Calculated properties

Q: What does DFT-PBE give for zinc blende tin carbide?
A: The maximum zone-centre phonon frequency ω_max of the modelled cell is 609.1 cm⁻¹.

Task: estimate the DFT-PBEsol result for Rb2Sn2O3 (space group R-3m).
Answer: maximum zone-centre phonon frequency ω_max of the modelled cell 674.5 cm⁻¹

Q: What does MACE-MPA-0 (machine-learned potential) give for Hf2SiGeO8 (space group Immm)?
A: The maximum zone-centre phonon frequency ω_max of the modelled cell is 801.8 cm⁻¹.

Task: estimate the MACE-MPA-0 (machine-learned potential) result for orthorhombic Al2LuLaO6 (space group Imm2).
Answer: maximum zone-centre phonon frequency ω_max of the modelled cell 730.1 cm⁻¹

Q: What does DFT-PBEsol give for Al2SbAs (space group P-4m2)?
A: The maximum zone-centre phonon frequency ω_max of the modelled cell is 366.0 cm⁻¹ and the excess enthalpy over a mechanical mixture of F-43m AlAs and F-43m AlSb is 33.42 meV/atom.

Task: estimate the SevenNet-l3i5+D3(BJ) (machine-learned potential) result for YAl4N5 (space group Immm).
Answer: maximum zone-centre phonon frequency ω_max of the modelled cell 839.0 cm⁻¹

Task: estimate the PET-OMat-S (machine-learned potential) result for AlGaN2 (space group Pmn21).
Answer: maximum zone-centre phonon frequency ω_max of the modelled cell 702.9 cm⁻¹

Task: estimate the DFT (LDA) result for cubic Si3Ge5 (space group P-43m).
Answer: maximum zone-centre phonon frequency ω_max of the modelled cell 409.9 cm⁻¹ and ΔH_mix from the Fd-3m end members Ge and Si 16.09 meV/atom

Q: What does PET-OMat-S (machine-learned potential) give for a two-dimensional structure of tungsten ditelluride (WTe2)?
A: The maximum zone-centre phonon frequency ω_max of the modelled cell is 242.1 cm⁻¹.

Q: What does DFT (r2SCAN) give for M-yttrium tantalate (space group C2/c)?
A: The maximum zone-centre phonon frequency ω_max of the modelled cell is 820.5 cm⁻¹.

Q: What does SevenNet-0 (machine-learned potential) give for InGaPAs (space group I212121)?
A: The maximum zone-centre phonon frequency ω_max of the modelled cell is 319.7 cm⁻¹ and the excess enthalpy over a mechanical mixture of P-4m2 In2PAs and P-4m2 Ga2PAs is 11.11 meV/atom.

Q: What does DFT-PBE give for tetragonal Al2PAs (space group P-4m2)?
A: The maximum zone-centre phonon frequency ω_max of the modelled cell is 402.6 cm⁻¹.

Task: estimate the PET-MAD-S 1.6 (machine-learned potential) result for CuAu-ordered GaAlAs2 (space group P-4m2).
Answer: maximum zone-centre phonon frequency ω_max of the modelled cell 367.8 cm⁻¹

Q: What does rigid-ion Morse (force field) give for monoclinic GeSnSi2O8 (space group P2/m)?
A: The maximum zone-centre phonon frequency ω_max of the modelled cell is 969.6 cm⁻¹ and the excess enthalpy over a mechanical mixture of P2/m GeSi3O8 and P2/m GeSn3O8 is 47.06 meV/atom.

Task: estimate the DFT-PBEsol result for scheelite-type rubidium pertechnetate (space group I41/a).
Answer: maximum zone-centre phonon frequency ω_max of the modelled cell 923.3 cm⁻¹

Task: estimate the DFT-PBE result for a two-dimensional structure of PtHf4S8Te2.
Answer: maximum zone-centre phonon frequency ω_max of the modelled cell 331.7 cm⁻¹

Q: What does PBE+D3(BJ) give for cubic AgTl3 (space group Fm-3m)?
A: The maximum zone-centre phonon frequency ω_max of the modelled cell is 74.93 cm⁻¹.

Task: estimate the PBE+U result for orthorhombic magnesium tantalate (MgTa2O6) (space group Amm2).
Answer: maximum zone-centre phonon frequency ω_max of the modelled cell 950.4 cm⁻¹

Q: What does MACE-MPA-0 (machine-learned potential) give for MoWFe2Ga4Ge4 (space group I-42m)?
A: The maximum zone-centre phonon frequency ω_max of the modelled cell is 237.2 cm⁻¹.

Q: What does PET-OMat-S (machine-learned potential) give for orthorhombic SnPbCs2I5Cl (space group Pmmm)?
A: The maximum zone-centre phonon frequency ω_max of the modelled cell is 109.3 cm⁻¹.

Task: estimate the DFT-PBEsol result for tetragonal Sn2Tl3CsCl12 (space group P-4m2).
Answer: maximum zone-centre phonon frequency ω_max of the modelled cell 308.3 cm⁻¹ and excess enthalpy over a mechanical mixture of Fm-3m Tl2SnCl6 and Fm-3m Cs2SnCl6 3.303 meV/atom

Q: What does DFT-PBEsol give for Sr2TeS (space group P4/mmm)?
A: The maximum zone-centre phonon frequency ω_max of the modelled cell is 170.5 cm⁻¹ and the excess enthalpy over a mechanical mixture of Fm-3m SrTe and Fm-3m SrS is 101.3 meV/atom.

Task: estimate the DFT-PBE result for cubic lithium sulfide.
Answer: maximum zone-centre phonon frequency ω_max of the modelled cell 498.8 cm⁻¹

Q: What does BLYP give for cubic Cd4Te3Se (space group P-43m)?
A: The maximum zone-centre phonon frequency ω_max of the modelled cell is 155.6 cm⁻¹ and the excess enthalpy over a mechanical mixture of F-43m CdTe and F-43m CdSe is 10.88 meV/atom.

Task: estimate the DFT-PBE result for monoclinic AlGaInBN4 (space group Pm).
Answer: maximum zone-centre phonon frequency ω_max of the modelled cell 1007 cm⁻¹

Q: What does DFT-PBEsol give for rhombohedral GaScO3 (space group R3c)?
A: The maximum zone-centre phonon frequency ω_max of the modelled cell is 642.8 cm⁻¹ and the excess enthalpy over a mechanical mixture of R-3c Sc2O3 and R-3c Ga2O3 is 29.24 meV/atom.

Q: What does MACE-MPA-0 (machine-learned potential) give for B3 magnesium oxide?
A: The maximum zone-centre phonon frequency ω_max of the modelled cell is 491.7 cm⁻¹.

Task: estimate the MACE-MPA-0 (machine-learned potential) result for orthorhombic SnGeSi4O12 (space group C222).
Answer: maximum zone-centre phonon frequency ω_max of the modelled cell 1199 cm⁻¹

Q: What does vdW-DF-cx give for cubic Zn3MgO4 (space group Pm-3m)?
A: The maximum zone-centre phonon frequency ω_max of the modelled cell is 470.9 cm⁻¹ and the excess enthalpy over a mechanical mixture of Fm-3m MgO and Fm-3m ZnO is -9.313 meV/atom.

Q: What does DFT (LDA) give for trigonal zinc iodide (ZnI2) (space group P-3m1)?
A: The maximum zone-centre phonon frequency ω_max of the modelled cell is 173.8 cm⁻¹.

Q: What does rigid-ion Morse (force field) give for monoclinic TiSc2SiO7 (space group Cm)?
A: The maximum zone-centre phonon frequency ω_max of the modelled cell is 1001 cm⁻¹ and the excess enthalpy over a mechanical mixture of C2/m Sc2Si2O7 and C2/m Sc2Ti2O7 is 6.938 meV/atom.

Q: What does MACE-MPA-0 (machine-learned potential) give for cubic Au3Nb (space group Fm-3m)?
A: The maximum zone-centre phonon frequency ω_max of the modelled cell is 134.7 cm⁻¹.